First-principles data

formula	symmetry	system	method	remark	result
α-Al2O3	R-3c	Y on Al's site next to a vacancy of O, in its lowest form at each charge	HSE06	the supercell may bias an open shell's anisotropy; not checked against measurements	change in formation energy at a hydrostatic volume change of -1.5% (charge +1, Fermi level at the valence band top) 229 meV; change in formation energy at a hydrostatic volume change of +1.5% (charge +1, Fermi level at the valence band top) -231 meV; change in formation energy at -2% biaxial strain in the (001) plane (charge +1, Fermi level at the valence band top) 687 meV; change in formation energy at +2% biaxial strain in the (001) plane (charge +1, Fermi level at the valence band top) -520 meV; change in formation energy at -1% strain under uniaxial stress along [100] in the most favourable orientation (charge +1, Fermi level at the valence band top) 102 meV; change in formation energy at +1% strain under uniaxial stress along [100] in the most favourable orientation (charge +1, Fermi level at the valence band top) -106 meV
AlH(CH₃)₂* → AlH(CH₃)* + CH₃* step on a mixed Al/Sc-terminated Al₃Sc(111) slab carrying 3.0 co-adsorbed Cp per nm²	-	simulation cell of 2.03 nm² in the surface plane	harmonic transition-state theory on r2SCAN+rVV10//rev-vdW-DF2	the same calculation in rev-vdW-DF2 missed its lab check on clean surfaces' barriers; the surface itself rearranges; may include a further rebuilding of the surface	log10 of the forward rate constant in s⁻¹ (200 °C) 4.5; log10 of the forward rate constant in s⁻¹ (300 °C) 5.8; log10 of the forward rate constant in s⁻¹ (400 °C) 6.7; log10 of the backward rate constant in s⁻¹ (300 °C, per site at unit coverages) 3.7; log10 of the reaction probability per collision from the gas (300 °C, if the layer doesn't block it) -1.1